Computed values

[rev-vdW-DF2//r2SCAN+rVV10] otherwise H-terminated Si(001)-(2×1) with rebonded SB steps, reaction Br* + H* → HBr(g) (recombinative desorption) at the two atoms of the upper terrace's last dimer (Ge-Br and Ge-H), periodic surface cell, 4.73 nm² (remark: not checked against measurements): ΔE to the non-interacting products (reaction energy) = 2.02 eV, reaction energy to the adsorbed products, before desorption = 1.72 eV, ΔE_des of the gaseous product = 0.31 eV
[r2SCAN+rVV10//rev-vdW-DF2] Ru₂Al₃ (I4/mmm): ΔHf(298 K), harmonic approximation = -0.751 eV atom⁻¹
[HSE06-D3(BJ) on r2SCAN+rVV10 geometries] one H atom on free-standing pristine monolayer h-BN, at the transition state for passing through (remark: bonds of the sheet break open): net spin magnetic moment μs = 1 Bohr magnetons, calculated band gap at Γ for a periodic sheet of 72 atoms = 3.26 eV
[RPBE//r2SCAN+rVV10] amorphous SiO₂ with a surface OH density of 4.1 nm⁻², etch step (*O)3SiF + CH2F2(g) → (*O)2SiF2 + *OCH2F (CH2F2 breaking the Si-O back bond), Si site, starting coordination 1 F (1.58 Å) + 3 O (1.60, 1.61, 1.63 Å), rupture of the 1.63 Å bond, lateral cell area 1.45 nm² (remark: not checked against measurements; one patch of a glass that a learned potential made; one site of one small amorphous model; the reference surface relaxed to a lower form; the surface is metastable, as it has a lower form): E_ads = E(surface + reactant) − E(surface) − E(reactant) = 0.09 eV, E_rxn (product minus isolated reactants) = -0.90 eV, net energy change from non-interacting reactants to product at the preferred site among those tested = -1.00 eV
[r2SCAN meta-GGA] amorphous In-Ga-Zn-O (In:Ga:Zn = 2:1:1), In atom (bonded to 5 O; 3.48 Å from the defect) at an O vacancy (charge +2; the missing O was bonded to 3 In; nearest metals In at 2.2 Å, In at 2.5 Å, Ga at 2.7 Å, Zn at 2.7 Å and Zn at 2.8 Å) (remark: not checked against measurements; a learned potential made the glass; includes a lasting rearrangement of the glass; without the cell's charged background, about 0.2 eV higher per unit of positive charge; with the core hole its sign may differ): initial-state In 1s binding energy relative to the average for indium in the defect-free film = 0.67 eV, initial-state In 1s core-level shift (CLS) from the same atom's binding energy in the pristine structure = 0.42 eV
[HSE06 on r2SCAN geometries] amorphous form of Ga₂O₃, Ga atom (neighbours O at 1.83, 1.84 and 1.87 Å; H at 1.57 Å; nearest metal Ga at 2.87 Å; 1.57 Å from the defect) at interstitial H (charge -1; as H on metal; nearest metals Ga at 1.6 Å, Ga at 1.9 Å, Ga at 2.8 Å, Ga at 2.9 Å and Ga at 2.9 Å) (remark: such values missed their lab check; a learned potential made the glass; usually not the lowest form at this charge): NQCC C_Q for Ga-71 = 14.9 MHz, quadrupole asymmetry parameter η = 0.30
[harmonic transition-state theory on r2SCAN+rVV10//rev-vdW-DF2] the reaction CH3O* → CH3* + O* on Co/Si-terminated CoSi(100) (remark: the same calculation in rev-vdW-DF2 missed its lab check on barriers; the energy of spin polarization is rev-vdW-DF2's; the slab's lower magnetic state isn't used): base-10 logarithm of the forward reaction rate constant in s⁻¹ at 200 °C = -3.0, base-10 logarithm of the forward reaction rate constant in s⁻¹ at 300 °C = -0.2, base-10 logarithm of the forward reaction rate constant in s⁻¹ at 400 °C = 1.8
[r2SCAN+rVV10] free-standing Hf₀.₅Zr₀.₅O₂ slab (parent phase: monoclinic P21/c, orientation: (111), cation layers: 5), cations ordered in alternating Hf and Zr planes, 2 H₂O per surface, in-plane cell area 49 Å² (remark: not checked against measurements; sensitive to the arrangement of H): mean cation–anion bond length in cation layer 1 (numbered from the higher-vacuum-level side) = 2.132 Å, mean cation–anion bond length in cation layer 2 (numbered from the higher-vacuum-level side) = 2.129 Å, mean cation–anion bond length in cation layer 3 (numbered from the higher-vacuum-level side) = 2.133 Å, mean cation–anion bond length in cation layer 4 (numbered from the higher-vacuum-level side) = 2.130 Å, mean cation–anion bond length in cation layer 5 (numbered from the higher-vacuum-level side) = 2.129 Å